{"compound": "Hf4Ru7As6 (hafnium ruthenium arsenide)", "space_group": "Im-3m, No. 229", "method": "DFT-PBE", "E_form [eV/atom]": -0.6}
{"compound": "intermetallic Gd3PdAl5", "space_group": "P-62m, No. 189", "method": "DFT (r2SCAN)", "E_form [eV/atom]": -0.6}
{"compound": "ordered CaMg1.5Cd0.5As2", "space_group": "P3m1, No. 156", "method": "r²SCAN+rVV10", "E_form [eV/atom]": -1.0}
{"compound": "SrBi2Te4 (strontium bismuth telluride)", "space_group": "R-3m, No. 166", "method": "DFT-PBE", "E_form [eV/atom]": -0.6}
{"compound": "Na2CrO4", "space_group": "Cmcm", "method": "r²SCAN+U", "E_form [eV/atom]": -2.0, "measured": "formation enthalpy = -1334 kJ/mol (298 K)"}
{"compound": "NiUO4 (nickel uranium oxide)", "space_group": "Imma, No. 74", "method": "r²SCAN+U", "E_form [eV/atom]": -2.5}
{"compound": "U3B2C", "space_group": "P3m1", "method": "DFT (r2SCAN)", "E_form [eV/atom]": -0.3}
{"compound": "CrV2O4", "space_group": "P4122", "method": "r²SCAN+U", "E_form [eV/atom]": -2.3}
{"compound": "KLi2PS4", "space_group": "I-42m, No. 121", "method": "r²SCAN+rVV10", "E_form [eV/atom]": -1.1}
{"compound": "intermetallic YPt2Al", "space_group": "Pnma, No. 62", "method": "DFT-PBE", "E_form [eV/atom]": -1.2}
{"compound": "NaBrO4", "space_group": "Cmcm, No. 63", "method": "DFT-PBE", "E_form [eV/atom]": -0.3}
{"compound": "Mg3InGaO6 (magnesium indium gallium oxide)", "space_group": "R3m, No. 160", "method": "DFT (r2SCAN)", "E_form [eV/atom]": -2.5}
{"compound": "Pb2Ge3O8", "space_group": "C2/m", "method": "DFT-PBE", "E_form [eV/atom]": -1.5}
{"compound": "Ba2La2Co4O11 (barium lanthanum cobalt oxide)", "space_group": "P4/mmm, No. 123", "method": "DFT (r2SCAN)", "E_form [eV/atom]": -2.3}
{"compound": "Cs2NiO3 (cesium nickel oxide)", "space_group": "C2/c, No. 15", "method": "r²SCAN+U", "E_form [eV/atom]": -1.1}
{"compound": "intermetallic Ti7Fe9Al2", "space_group": "R-3m, No. 166", "method": "DFT (r2SCAN)", "E_form [eV/atom]": -0.2}
{"compound": "NiMoO3F", "space_group": "Cc, No. 9", "method": "r²SCAN+U", "E_form [eV/atom]": -1.9}
{"compound": "intermetallic Gd2FeIr3", "space_group": "R-3m, No. 166", "method": "DFT-PBE", "E_form [eV/atom]": -0.7}
{"compound": "Lu2SnTe4 (lutetium tin telluride)", "space_group": "Pnma, No. 62", "method": "r²SCAN+rVV10", "E_form [eV/atom]": -1.1}
{"compound": "intermetallic Ta5W2Re", "space_group": "I4/mmm, No. 139", "system": "nonmagnetic calculation", "method": "DFT (r2SCAN)", "E_form [eV/atom]": -0.2}
{"compound": "V2OCl6", "space_group": "C2/m", "method": "r²SCAN+U+rVV10", "E_form [eV/atom]": -1.4}
{"compound": "intermetallic FeCoRhAl", "space_group": "F-43m, No. 216", "method": "DFT-PBE", "E_form [eV/atom]": -0.4}
{"compound": "BaCrF4 (barium chromium fluoride)", "space_group": "Cmc2_1, No. 36", "method": "r²SCAN+U", "E_form [eV/atom]": -3.4}
{"compound": "Y2O2(CN2)", "space_group": "P63/mmc", "method": "DFT-PBE", "E_form [eV/atom]": -2.2}